{"compound": "reaction Rh(CH2CHCHCH2)(Cp)* → Rh(Cp)* + CH2CHCHCH2* on Rh(111) precovered with 1.9 (Cp) per nm²", "system": "surface cell area 1.57 nm²", "method": "harmonic transition-state theory on optB88-vdW//rev-vdW-DF2", "remark": "the same calculation in rev-vdW-DF2 missed its lab check on clean surfaces' barriers; the barrier may be too high, as the path starts above the reactants' lowest state; DFT didn't follow the whole path; may be too fast, as any rise to the separated fragments isn't counted", "log10 of the reactive sticking probability at 300 °C, assuming no blocking by the layer": -3.1}
{"compound": "SiHCl2–Cl bond-breaking step SiHCl3* → SiHCl2* + Cl* on Si-terminated TaSi2(10-12) with 7.9 CH3O nm⁻² preadsorbed", "system": "surface cell area 1.53 nm²", "method": "harmonic transition-state theory on r2SCAN+rVV10//rev-vdW-DF2", "remark": "the same calculation in rev-vdW-DF2 missed its lab check on clean surfaces' barriers; the layer has a lower arrangement that the search missed; the surface itself rearranges; counts from the reactant's rearranged layer; the top may be too high, as its layer is in a higher form than the reactant's; the search may have missed a lower arrangement of the layer; may include a further rebuilding of the surface; the barrier may be too low, as DFT didn't follow the whole path", "log10 of the reactive sticking probability at 300 °C, assuming no blocking by the layer": -7.8}
{"compound": "the reaction HCOOH* → HCOO* + H* on Mo(321) precovered with 3.6 N(CH3)2 per nm²", "system": "1.11 nm² cell", "method": "harmonic transition-state theory on rev-vdW-DF2", "remark": "this method missed its lab check on clean surfaces' barriers; any barrier to entering the layer is left out", "log10 of the reactive sticking probability at 300 °C, assuming no blocking by the layer": 0.0}
{"compound": "elementary step CH3CH2I* → CH2CH2I* + H* on CH2CHCH2-covered Ru(0001) with 2.9 preadsorbed CH2CHCH2 per nm²", "system": "surface cell area 1.02 nm²", "method": "harmonic transition-state theory on optB88-vdW//rev-vdW-DF2", "remark": "the same calculation in rev-vdW-DF2 missed its lab check on clean surfaces' barriers; any barrier to entering the layer is left out", "log10 of the reactive sticking probability at 300 °C, assuming no blocking by the layer": -2.0}